First-principles data

We ran PBE0-D3(BJ) on r²SCAN+rVV10 geometries on the reaction Si-CH3 + HCl → Si-Cl + CH4 of one molecule with one Si-CH3 bond in a-SiCN:H with 39 at.% H (modeled as Si36N22C28H54) (at one 1.87 Å bond picked as typical, with the attacked Si bonded to 4 C, and the leaving C to 3 H and 1 Si at angles of 111°, 111° and 112° to the bond) (remark: barely checked against measurements; the glass is a bond-switching model; probably about 0.2 eV too low, to judge by coupled cluster on molecules; a higher saddle may lie on the way) and found that its transition-state energy (relative to the free gas and the empty glass) is 1.46 eV and its activation barrier (from the molecule's lowest state beside the bond) is 2.08 eV.
We ran r²SCAN on an O atom (bonded to 1 In, 1 Ga and 1 Zn; 2.39 Å from the defect) at interstitial H (charge -1; as H on metal; nearest metals Ga at 1.7 Å, Ga at 1.8 Å, Ga at 2.5 Å, In at 2.8 Å and Ga at 3.2 Å) in InGaZnO4 (amorphous, quench rate = 270 K/ps) (remark: such values missed their lab check; a learned potential made the glass; usually not the lowest form at this charge; includes a lasting rearrangement of the glass) and found that its quadrupole coupling C_Q of ¹⁷O is 4.51 MHz and its field-gradient asymmetry η is 0.43.
When a La-on-Hf substitution in HfZrO4 (hafnium zirconium oxide) [No. 7] (polar orthorhombic phase, Hf and Zr in alternate (001) planes, charge 0, spin 1/2, about C1 symmetry, nucleus: Hf with 7 O at 2.02 to 2.23 Å, 2.2 Å from the atom with the most spin) is calculated with PBEsol on HSE06 geometries (remark: a lower, rearranged state exists; the defect's images may have set the spin's place; the isotropic part lacks core polarization), the isotropic ¹⁷⁷Hf hyperfine coupling a is -17.4 MHz and the axial ¹⁷⁷Hf hyperfine coupling b (A∥ = a + 2b) is -0.42 MHz.
We ran ωB97M-V/SMD//B3LYP-D4 with no outer waters on the aqueous conversion of [ScF5(H2O)]²⁻ (octahedral, singlet) to [ScF5]²⁻ (trigonal bipyramidal, singlet) (balanced by liquid water) (remark: not checked against measurements) and found that its standard Gibbs energy change at 25 °C is 3.6 kJ/mol.
When SiH4 on a-HfO2 with 6.7 F per nm² (coverage 0.84 per nm², intact) is calculated with ωB97M-V//r²SCAN+rVV10 (remark: not checked against measurements; one small patch, and a learned potential made the glass; the surface is metastable, as it has a lower form), the adsorption energy (negative if bound) is -0.53 eV.
We ran ωB97X-D3(BJ) on gaseous IrBr(CO)⁻ (doublet, anion of: bromo(carbonyl)iridium) and found that its zero-point energy is 0.249 eV, its lowest harmonic wavenumber is 68 cm-1 and its highest harmonic wavenumber is 1996 cm-1.
We ran r²SCAN+rVV10 on monoclinic (P21/c) HfO2 with Cr on 6.25% of the cation sites and compensating vacancies on 1.56% of the O sites (stress-free, one quasi-random Hf30Cr2O63 cell) (remark: not checked against measurements) and found that its shortest edge of the pseudocubic cell is 5.090 Å, its middle edge of the pseudocubic cell is 5.149 Å and its longest edge of the pseudocubic cell is 5.277 Å.
When the O-loss channel forming FeO⁻ in DEA to gaseous FeO2 is calculated with r²SCAN-D4//ωB97X-D3(BJ) (remark: not checked against measurements; a ground state's spin is unsure), the thermochemical threshold energy at 0 K is 3.22 eV.